Calculated properties

formula, space group, case, lab value, theory, computed band gap [eV]
BBO, "R3c, no. 161", -1% uniaxial strain along [0001], "unstrained BaB2O4 (β, R3c): band gap 6.43 eV (single crystal, 298 K, direct)", hybrid DFT (HSE06), 6.65